Calculated properties

Formula & Case & Functional & Remark & Smallest bond length d(Ir–Ir) [angstrom] & Longest Ir-Ir bond distance [angstrom] & r(Ir_surf–F_ads) [angstrom] \\
\hline
Ir(111)-(2×2) with 0.25 ML of O in fcc sites & surface Ir atom (bonded to 9 Ir, and to F of the adsorbate; 1.2 Å below the adsorbate-free surface's top heavy atom; one of 2 alike) beside intact adsorbed TaF5, 0.98 nm⁻² coverage & r2SCAN+rVV10 & a bond of the surface opens & 2.66 & 2.75 & 2.09 \\